When Cu substituting for Cd (site 4 of 4) in Cd6SeTe5 [R3] (1 in 12) is calculated with PBEsol, the calculated widest band gap in the vicinity of the Fermi level is 0.422 eV and the calculated HOMO-LUMO energy gap ΔE_HL is 0.000 eV.

When the (001) surface of Rb2PdH2 [I4/mmm] (19.0 Å film) is calculated with LDA (remark: doubtful: it includes the strain energy of another functional's geometry), the surface formation energy is 0.14 J/m².

When a neutral Hg-on-Te antisite (site 3 of 4) in Hg2ZnSTe2 [Cm] (36-atom cell, from the pure elements) is calculated with r²SCAN (remark: doubtful: it includes the strain energy of another functional's geometry), the formation energy E_f is 1.21 eV.

When a neutral Ni vacancy in PtPdNi₂ [P4/mmm, no. 123] (32-atom cell, from the pure elements) is calculated with PBEsol, the formation energy E_f is 1.25 eV.

We ran WC on the (010) surface of SrSn2Te3 [C2/m] (20.5 Å film) (remark: doubtful: it includes the strain energy of another functional's geometry) and found that its surface formation energy is 0.49 J/m².

We ran r²SCAN on Nb₃Ge [Cmcm, no. 63] and found that its DOS near E_F (about ±0.4 eV) is 0.625 states/eV per atom.

We ran HISS+SOC on the (001) surface of Sr₈N₄O [F-43m, no. 216] (16.2 Å film) and found that its calculated band gap E_g is 0.00 eV.

We ran HSE06 on the (010) surface of SrTiO₃ [P2₁/m, no. 11] (3.8 Å film) and found that its surface formation energy is 0.69 J/m².

When an Al substitutional on Ga (12-fold site) in CaPtGa₅ [P4/mmm, no. 123] (1 in 20) is calculated with r2SCAN+SOC, the ΔE_sub is 0.07 eV.

When Cd substituting for Zn (6-fold site) in ScZn2 [P63/mmc] (1 in 24) is calculated with PBEsol, the ΔE_sub is 0.37 eV.

We ran r²SCAN on a neutral C vacancy (next to 3 Si and 1 Sn) in SnSi₅C₂Ge₄ [P1, no. 1] (24-atom cell) and found that its DOS near E_F (about ±0.4 eV) is 0.182 states/eV per atom.

We ran r2SCAN+rVV10 on Sc₃GaO [Cmcm, no. 63] and found that its volume is 16.5 Å³ per atom.

When a (110) film of Sn3AsTe2 (about 12 Å thick (on the ordered crystal's own axes), with Hf for the outermost Sn) is calculated with HSE06, the ionization potential is 3.88 eV.

We ran PET-OMAD-S+D3(BJ) (machine-learned potential) on the (100) surface of CdZnS2 [Pna21] (10.2 Å film) and found that its surface formation energy is 0.67 J/m².

When Hf substituting for Zr in ZrTiAu6 [C2/m] (1 in 4) is calculated with LDA (remark: doubtful: it includes the strain energy of another functional's geometry), the ΔE_sub is 0.02 eV.

We ran LDA on a neutral Sb vacancy in CaCuSb [P63/mmc] (24-atom cell) and found that its DOS near E_F (about ±0.4 eV) is 0.226 states/eV per atom.

We ran HSE06 on the (100) surface of Ca2Pd2Ag [Immm] (4.5 Å film) and found that its calculated band gap E_g is 0.00 eV.

When Ga substituting for Si in Ti10Ge3Si3 [P-62m] (1 in 6) is calculated with r²SCAN, the ΔE_sub is 0.75 eV.

When the (100) surface of ZrAuCu [I4mm, no. 107] (8.5 Å film) is calculated with PBEsol, the surface formation energy is 2.04 J/m².

When neutral interstitial Zn in Hg₃Zn₃S₄Se₂ [Cm, no. 8] (36-atom cell, from the pure elements) is calculated with r²SCAN (remark: doubtful: it includes the strain energy of another functional's geometry), the formation energy E_f is 1.24 eV.

When Cs₂UBr₆ [Fm-3m, no. 225] is calculated with HSE06 (remark: doubtful), the calculated band gap E_g is 0.00 eV.

We ran PET-OMat-S (machine-learned potential) on the (010) surface of In₂GaSb₃ [Imm2, no. 44] (20.3 Å film) and found that its surface formation energy is 0.36 J/m².

We ran PET-OMat-S (machine-learned potential) on SrCa₂V₂O₈ [C2/m, no. 12] and found that its max. Γ phonon freq. (computed cell) is 856.1 cm^-1.

We ran HSE06 on the (010) surface of ScZr2In3 [Cmmm] (13.3 Å film) and found that its electron work function is 3.92 eV.

We ran HSE06 on the (10-10) surface of PdRhSe₃ [R-3, no. 148] (7.3 Å film) (remark: doubtful: it includes the strain energy of another functional's geometry) and found that its surface formation energy is 0.69 J/m².

We ran TM on Au2GeO3 [Cc] (remark: doubtful: it includes the strain energy of another functional's geometry) and found that its ΔE_f is -0.59 eV atom⁻¹.

We ran r2SCAN+D3(BJ) on a neutral Al-on-Ga antisite (next to 4 As) in Ga2Al3PAs4 [Imm2] (30-atom cell, from the pure elements) and found that its formation energy E_f is -0.33 eV.

We ran SevenNet-l3i5 (machine-learned potential) on a Te substitutional on Se in Mg₆S₅Se [C2/m, no. 12] (1 in 6) and found that its ΔE_sub is 1.37 eV.

When TiMoCN [P-3m1, no. 164] is calculated with r²SCAN, the DOS near E_F (about ±0.4 eV) is 0.496 states/eV per atom.

We ran r²SCAN on Sr substituting for Cs (19-fold site) in Cs2NaGaF6 [R-3m] (1 in 8) (remark: doubtful: two programs disagree under PBEsol) and found that its maximum site-projected spin moment is 0.223 Bohr magnetons.

We ran rMS-RPBEl on the (101) surface of ZrBi [P4/nmm] (13.4 Å film) (remark: doubtful: it includes the strain energy of another functional's geometry) and found that its surface formation energy is 1.04 J/m².

We ran HSE06 on a Pt substitutional on Ga (3-fold site) in FeGa₃ [P4₂/mnm, no. 136] (4.17% Pt) (remark: doubtful: the moment doesn't fit the electron count, so bands are partly filled on this k-mesh) and found that its calculated HOMO-LUMO energy gap ΔE_HL is 0.000 eV, its net spin magnetisation per cell is 3.97 Bohr magnetons and its maximum site-projected spin moment is 1.911 Bohr magnetons.